* CF2 adsorbed on bare Mo(110), coverage 0.89 per nm², intact: rev-vdW-DF2 (remark: at best metastable, as a reacted form is lower in r2SCAN+rVV10) shortest bond from adsorbate C to surface Mo 2.07 Å